Calculated properties

According to r2SCAN+SOC, a (11-20)-oriented rhombohedral Sc2BiS surface (R-3m) (3.8 Å film) has a density of states within about 0.2 eV of the Fermi energy of 0.722 states/eV per atom. At the rev-vdW-DF2 level, Au replacing Sn (Au_Sn) in kesterite-type copper zinc tin sulphide (1 in 4) (remark: doubtful: it includes the strain energy of another functional's geometry) shows a substitution energy E_sub of 1.6 eV. At the hybrid DFT (HSE06) level, Al substituting for Cr (site 2 of 2) in Cu2Cr3TaS8 (P2/m) (1 in 6) (remark: not the ground state) shows a density of states within about 0.4 eV of the Fermi energy of 0.017 states/eV per atom, a M_tot per cell of 15 Bohr magnetons and a largest single-site spin moment (m_max) of 2.891 Bohr magnetons. At the hybrid DFT (HSE06) level, a (110)-oriented tetragonal MoCu5 surface (P4/mmm) (7.2 Å film) shows a density of states within about 0.2 eV of the Fermi energy of 0.348 states/eV per atom. At the DFT-PBEsol level, orthorhombic VAu3 (Pmmn) shows an a-axis lattice constant of 4.650 Å, a cell length b of 5.821 Å and a unit cell dimension c of 4.817 Å. At the hybrid DFT (HSE06) level, the (101) surface of Mg4FeRh5 (P4/mmm) (12.0 Å film) (remark: doubtful) shows a net spin moment of 0.5 μB/atom. Experimentally, undoped ZnMoO4 (wolframite, P2/c) has a band gap of 3.22 eV. At the RS-DDH level, Sn replacing Mo (Sn_Mo) in wolframite-type zinc molybdenum oxide (1 in 4) shows a computed width of the largest electronic gap close to EF of 2.194 eV, a computed ε(lowest unoccupied) − ε(highest occupied) of 2.194 eV, a M_tot per cell of 2 Bohr magnetons and a largest single-site spin moment (m_max) of 0.733 Bohr magnetons. According to r2SCAN+D3(BJ)+SOC, a neutral Hf vacancy (V_Hf) in hexagonal BaHfAs2 (P63/mmc) (32-atom cell) has a density of states within about 0.4 eV of the Fermi energy of 0.317 states/eV per atom.